Calculated properties

SnSe2, neutral Se vacancy in a sheet, 36-atom cell, Se-rich; PBE; energy of formation 1.10 eV
(110) PtNiZn2 surface (Pmmm, No. 47), thickness t = 8.6 Å; PBEsol; D(E) averaged from about 0.2 eV below to about 0.2 eV above EF 0.395 states/eV per atom
(110) TiSnS4 surface (Imma, No. 74), thickness t = 7.6 Å; PBE; electron affinity (EA) 5.58 eV
Ni2AlAs (Pmn21, No. 31); r2SCAN; computed energy band gap 0.00 eV
(110) SnGeSeTe surface (P4mm, No. 99), thickness t = 11.8 Å; PBEsol; electron affinity (EA) 3.81 eV
TiIrO4 (I-4m2, No. 119), neutral Ir on the Ti site (IrTi), 30-site supercell; PBE; mean outward relaxation of the nearest neighbours around the defect 0.021 angstrom; maximum change in position of a host atom 0.052 angstrom
Li2TaNbO6 (R3, No. 146); HSE06@PBE; computed energy band gap 5.46 eV
MgZrTiO5 (Amm2, No. 38), N at the O position (NO) (next to 2 Mg and 2 Ti), 5% N-doped; r2SCAN; total spin magnetic moment of the cell 0.999 μ_B; maximum site-projected spin moment 0.542 μ_B
(110) sphalerite-type CdTe surface, thickness t = 11.7 Å; SevenNet-l3i5+D3(BJ) (machine-learned potential); E_surf 0.36 J/m²
ZnAl2P2I2 (Fmm2, No. 42), 2D sheet, 1 layer thick; PBE+D3(BJ) (remark: doubtful); ionisation energy 4.90 eV
Ni2GeSi (Pmc21, No. 26); PBE; formation enthalpy -0.39 eV atom⁻¹
Cu, (001)-oriented film, thickness of about 11 Å, with substitution of the outermost Cu by Pt; PBE; D(E) averaged from about 0.2 eV below to about 0.2 eV above EF 0.668 states/eV per atom
(111) NiCu2 surface (Fm-3m, No. 225), thickness t = 12.7 Å; LDA; work function Φ 5.43 eV
corundum-type In2O3 (R-3c, No. 167), Cd at the In position (CdIn), 25% Cd-doped; PBEsol+D3; total spin magnetic moment of the cell 1 μ_B; maximum site-projected spin moment 0.178 μ_B
SnSi5C3Ge3 (Cm), P substituting for Ge (site 2 of 3), 8.33% P; PBE+D3; D(E) averaged from about 0.4 eV below to about 0.4 eV above EF 0.138 states/eV per atom
MgZnO2 (R3m), (11-20) surface, 6.5 Å film; PET-OMAD-S (machine-learned potential); E_surf 1.23 J/m²
Sb4SeS3I4 (Pm, No. 6); PET-OMat-S+D3(BJ) (machine-learned potential); cell volume per atom 29.4 Å3/atom
(010) Cu2GeSe3 surface (Cc, No. 9), thickness t = 17.9 Å; PBEsol+D3(BJ); ionisation energy 4.82 eV
LiAlO2 (P41212, No. 92); HSE06@PBE; computed Eg (direct) 6.427 eV
LiBaF3 (Pm-3m); PBE; electron band mass 0.61 m_0
Mg3NH3 (Pm-3m, No. 221), neutral vacancy on the N sublattice (VN), 56-site supercell; PBEsol; maximum site-projected spin moment 0.020 μ_B
MgO (Fm-3m), (001) surface, 4.2 Å film; HSE06@PBE; ionisation energy 6.53 eV [expt.: MgO (Fm-3m): ionisation energy = 6.7 eV (MIES)]
1T-SnS2, 2D sheet, 4-layer-thick film; PBE+D3(BJ); electron affinity (EA) 5.20 eV [expt.: SnS2 (P-3m1): electron affinity = 4.16 eV (single crystal, 300 K, slight surface contamination, possible band bending, XPS and IPES)]
(110) FeB surface (I41/amd, No. 141), thickness t = 6.2 Å; PBEsol; D(E) averaged from about 0.2 eV below to about 0.2 eV above EF 0.604 states/eV per atom; spin polarization ratio near the Fermi energy -30.05 %; maximum site-projected spin moment 1.654 μ_B
white tin (Sn), (100) surface, thickness t = 14.8 Å; LDA (remark: doubtful: it includes the strain energy of another functional's geometry); E_surf 0.61 J/m² [expt.: Sn (I41/amd): mean surface energy = 0.68 J/m² (at the melting point)]
LaNbN2Cl2 (R3m); PBE+D3(BJ); formation enthalpy -1.54 eV atom⁻¹
(110) rock-salt YN surface, thickness t = 6.9 Å; PBE; mean nearest-neighbour distance 2.234 angstrom; separation of the film's two opposite outermost atomic planes 4.987 angstrom; minimum interatomic distance 2.227 angstrom
L12 PtAu3 (Pm-3m), Ni substituting for Pt, 1 in 8; LDA (remark: doubtful); D(E) averaged from about 0.4 eV below to about 0.4 eV above EF 0.478 states/eV per atom
BiSb3Se3Te3 (Cm, No. 8), neutral Bi on the Se site (BiSe) (next to 3 Bi and 3 Sb), 30-site supercell; r2SCAN+D4 (remark: doubtful: the moment doesn't fit the electron count, so bands are partly filled on this k-mesh); total spin magnetic moment of the cell 0.552 μ_B; maximum site-projected spin moment 0.098 μ_B
(100) TaNb surface (P21/m, No. 11), thickness t = 5.6 Å; PBEsol; mean nearest-neighbour distance 2.663 angstrom; separation of the film's two opposite outermost atomic planes 4.233 angstrom; minimum interatomic distance 2.629 angstrom
Li2Fe2PAs (Cmm2), neutral Fe-on-P antisite, under +1% of biaxial strain in the (110) plane, 24-atom cell, from the pure elements; SevenNet-l3i5 (machine-learned potential); energy of formation 3.04 eV
(010) orthorhombic PtGe surface, thickness t = 3.7 Å; PBE; D(E) averaged from about 0.4 eV below to about 0.4 eV above EF 0.332 states/eV per atom